Simulation summary

Compound & Symmetry & System & Functional & Remark & Substitution energy E_sub [eV] \\
\hline
ZrAuGaSn & Pmmm & Tl at the Ga position (TlGa), sublattice concentration 1/8 & MACE-MPA-0 (machine-learned potential) & - & 0.94 \\
chalcopyrite CdSnAs2 & I-42d & Te substituting for Sn, 1 in 8 & HSE06 & doubtful: it includes the strain energy of another functional's geometry & 2.26 \\
Zr2N2Te & P-3m1 & Hf at the Zr position (HfZr), sublattice concentration 1/12 & HSE06 & doubtful: it includes the strain energy of another functional's geometry & 0.07 \\
ordered PtS0.5Se1.5 & - & Al at the Pt position (AlPt) (next to 6 Se) in a sheet, sublattice concentration 1/12 & r2SCAN & - & -0.52 \\
InPS2Se2 & P1 & Zn at the In position (ZnIn), sublattice concentration 1/6 & r2SCAN & - & 1.06 \\
Pt2Te3 & C2/m & W at the Pt position (WPt) (next to 3 Pt and 3 Te), sublattice concentration 1/12 & rVV10 & - & 1.86 \\
Hf2InTe4 & P2/m & Nb at the Hf position (NbHf) (site 1 of 2), sublattice concentration 1/8 & PBEsol & - & 1.23 \\
ordered Hf2In0.5Ga0.5N & P-6m2 & O at the N position (ON), sublattice concentration 1/8 & r2SCAN & doubtful & -0.67 \\
Ta2NiAl3 & R-3m & Pb at the Al position (PbAl), sublattice concentration 1/12 & r2SCAN & - & 2.82 \\
Zn4As2Se & Cmcm & Bi at the As position (BiAs) (6-fold site), sublattice concentration 1/8 & r2SCAN & - & 1.16 \\
BiGaO2S & P4mm & P substituting for S, 1 in 6 & HSE06 & doubtful: it includes the strain energy of another functional's geometry & 2.61 \\
La2O3 (lanthanum sesquioxide) & R-3 & Y at the La position (YLa) (site 2 of 3), sublattice concentration 1/12 & vdW-DF3-opt1 & - & -0.46 \\
HfSeTe & Cm & I substituting for Te (site 4 of 5), 1 in 10 & rVV10 & - & -0.57 \\
BaCa2MgSe4 & Cmcm & Cl at the Se position (ClSe) (next to 4 Ca), sublattice concentration 1/16 & MS-PBEl & doubtful: it includes the strain energy of another functional's geometry & 0.51 \\
TiMoN2 & P6_3/mmc & Nb at the Mo position (NbMo), sublattice concentration 1/8 & PBEsol & - & -1.35 \\
Sr2OI2 & Ibam & Te substituting for I, 1 in 12 & r²SCAN+rVV10 & doubtful: it includes the strain energy of another functional's geometry & 2.38 \\
1T-niobium(IV) sulfide & - & vanadium at the Nb position, sublattice concentration 1/9 & PET-OMat-S (machine-learned potential) & doubtful: it includes the strain energy of another functional's geometry & 0.39 \\
Ca2LaTaO6 & R-3 & Mo substituting for Ta, 1 in 7 & PBEsol & - & 3.96 \\
La4Ga3Sn & Pmm2 & Ge at the Ga position (GeGa) (site 1 of 3), sublattice concentration 1/12 & r2SCAN & - & -0.61 \\
Cs3As2Cl9 & P-3m1 & Ba at the Cs position (BaCs) (site 2 of 2), sublattice concentration 1/6 & SevenNet-0 (machine-learned potential) & - & -2.27 \\
Sc4C2Bi & R-3m & Ge at the Bi position (GeBi), sublattice concentration 1/4 & HSE06 & - & -0.03 \\
Cr3Si-type V3Pt & - & Co at the Pt position (Co_Pt), sublattice concentration 1/8 & HSE06 & doubtful: it includes the strain energy of another functional's geometry & 1.98 \\
tetradymite-type Bi2Te2Se & - & Zr at the Bi position (ZrBi), sublattice concentration 1/14 & r²SCAN+D3(BJ) & doubtful & -1.88 \\
TiAu9 & C2/m & In at the Au position (InAu) (site 2 of 5), sublattice concentration 1/27 & r2SCAN & - & -0.53 \\